formula, symmetry, system, functional, remark, ballistic conductance per area (across the (111) plane) [×10¹⁵ S/m²], ballistic conductance per area (mean over all planes) [×10¹⁵ S/m²]
Au3In, Pmmn, with the a axis shorter than b, HSE06, not checked against measurements, 0.804, 0.798